DFT results

With LDA, we obtain for Al$_{4}$CuCo [C2/m] a formation energy of -0.25 eV per atom.